First-principles data

A (20$\bar{1}$) slab of monoclinic Al$_2$Cu$_2$Se$_3$S [No. 5] (terminated by Cu over S and, on the other side, terminated by Se over Al) was studied in DFT (r2SCAN), where its avg. surface energy γ$_s$ equals 0.53 J/m² and its tensile surface stress averaged over both faces and all in-plane directions equals -0.2 N/m.